Simulation summary

Calculations on a neutral Te vacancy (site 3 of 7) in Mo4STe7 (space group P3m1) (36-atom cell) with LDA yield a net spin moment of the cell of 0.001 μB and a largest spin moment on one atom of 0.001 μB.
Calculations on a germanium-for-aluminum substitution (Ge_Al) in wurtzite AlN (space group P6_3mc, hexagonal) (1-in-18 replacement) with r²SCAN yield a net spin moment of the cell of 0.999 μB and a largest spin moment on one atom of 0.217 μB.
Calculations on Cl substituting for O in ilmenite-type LiAsO3 (space group R-3) (1 in 24) with mBJ yield a net spin moment of the cell of 1 μB and a largest spin moment on one atom of 0.320 μB.
Calculations on a neutral Cd vacancy in a sheet of CdCl2 (36-atom cell) with PBEsol yield a net spin moment of the cell of 2 μB and a largest spin moment on one atom of 0.151 μB.
Calculations on a zinc-for-lithium substitution (Zn_Li) in LiMnAs (space group P4/nmm, tetragonal) (1-in-8 replacement) with RPBE yield a net spin moment of the cell of 0.001 μB and a largest spin moment on one atom of 3.507 μB.
With PBEsol, we obtain for a neutral vacancy on the aluminum sublattice (V_Al) (site 4 of 4) in Al4P3Sb (space group R3m, rhombohedral) (cell size N_atoms = 32) a net spin moment of the cell of 1.078 μB and a largest spin moment on one atom of 0.217 μB.
Calculations on a vanadium-for-hafnium substitution in a sheet of HfSe2 (1-in-12 replacement) with r²SCAN (remark: doubtful) yield a net spin moment of the cell of 1.036 μB.
Calculations on In substituting for Ti in Mg2TiSiO6 (space group R3) (1 in 4) with PBEsol yield a net spin moment of the cell of 0.999 μB and a largest spin moment on one atom of 0.109 μB.
Calculations on a zinc-for-gallium substitution (Zn_Ga) (site 3 of 4) in Ga4Se3S (space group P3m1, trigonal) (-2.4% biaxial strain in the (0001) plane, 1/16 doping) with PBE+D3(BJ) (remark: doubtful: the moment doesn't fit the electron count, so bands are partly filled on this k-mesh) yield a net spin moment of the cell of 0.554 μB and a largest spin moment on one atom of 0.025 μB.
With PBE, we obtain for a neutral vacancy on the lead sublattice (V_Pb) in Li4PbSe2I2 (space group P4/mmm, tetragonal) (cell size N_atoms = 36) (remark: doubtful: the moment doesn't fit the electron count, so bands are partly filled on this k-mesh) a net spin moment of the cell of 0.903 μB and a largest spin moment on one atom of 0.206 μB.
With PBE, we obtain for a gallium-for-silicon substitution (Ga_Si) (site 1 of 2) in HfZrSi2O8 (space group I-4, tetragonal) (1-in-4 replacement) a net spin moment of the cell of 1 μB and a largest spin moment on one atom of 0.091 μB.
Calculations on a niobium-for-titanium substitution (Nb_Ti) (6-fold site) in NaBiTi2O6 (space group R3, rhombohedral) (x_Nb = 25%) with HSE06 (remark: doubtful) yield a net spin moment of the cell of 1 μB.
Calculations on a gallium-for-silicon substitution (Ga_Si) (site 2 of 2) in alpha-Si3N4 (space group P31c, trigonal) (1-in-12 replacement) with SCAN (remark: doubtful: the moment doesn't fit the electron count, so bands are partly filled on this k-mesh) yield a net spin moment of the cell of 0.771 μB and a largest spin moment on one atom of 0.125 μB.
With r²SCAN, we obtain for a molybdenum-for-aluminum substitution (Mo_Al) (site 2 of 2) in Al2InGaO6 (space group R3, rhombohedral) (1-in-8 replacement) a net spin moment of the cell of 3 μB.
Calculations on a mercury-for-gallium substitution (Hg_Ga) (site 2 of 5) in Ga5Al3N8 (space group P3m1, trigonal) (1-in-15 replacement) with LDA (remark: doubtful) yield a net spin moment of the cell of 0.000 μB and a largest spin moment on one atom of 0.000 μB.
With mBJ, we obtain for a carbon-for-nitrogen substitution (C_N) (site 1 of 2) in Ti2N2O (space group Cc, monoclinic) (x_C = 25%) a net spin moment of the cell of 1 μB and a largest spin moment on one atom of 0.349 μB.
Calculations on an indium-for-hafnium substitution (In_Hf) in HfZr3O8 (space group P-4m2, tetragonal) (1-in-4 replacement) with PBE yield a net spin moment of the cell of 0.931 μB and a largest spin moment on one atom of 0.048 μB.
Calculations on an arsenic-for-oxygen substitution (As_O) (site 1 of 9) in rhombohedral Ca3SiO5 (1-in-15 replacement) with PBE+D3(BJ) yield a net spin moment of the cell of 1 μB and a largest spin moment on one atom of 0.579 μB.
Calculations on a neutral vacancy on the tin sublattice (V_Sn) (site 1 of 2) in CdZnSn2O6 (space group R3, rhombohedral) (cell size N_atoms = 40) with RPBE yield a net spin moment of the cell of 4 μB and a largest spin moment on one atom of 0.525 μB.
With PBE+D3(BJ), we obtain for In substituting for W (site 2 of 2) in W3MoS8 (space group P-6m2) (1 in 12) (remark: doubtful) a net spin moment of the cell of 0.150 μB and a largest spin moment on one atom of 0.018 μB.
With PBE, we obtain for a platinum-for-cobalt substitution (Pt_Co) in P2-NaCoO2 (1-in-8 replacement) (remark: doubtful: the moment doesn't fit the electron count, so bands are partly filled on this k-mesh) a net spin moment of the cell of 0.693 μB and a largest spin moment on one atom of 0.204 μB.
Calculations on a neutral vacancy on the hydrogen sublattice (V_H) (site 2 of 2) in LiH2N (space group C2, monoclinic) (cell size N_atoms = 32) with PBEsol yield a net spin moment of the cell of 1 μB.
Calculations on a carbon-for-nitrogen substitution (C_N) (site 2 of 4) in Ge2TiSiN4O2 (space group P1, triclinic) (x_C = 25%) with PBEsol yield a net spin moment of the cell of 1 μB and a largest spin moment on one atom of 0.356 μB.
Calculations on C substituting for P in Ca3PCl3 (space group Pm-3m) (1 in 4) with PBEsol (remark: doubtful: the moment doesn't fit the electron count, so bands are partly filled on this k-mesh) yield a net spin moment of the cell of 0.783 μB and a largest spin moment on one atom of 0.516 μB.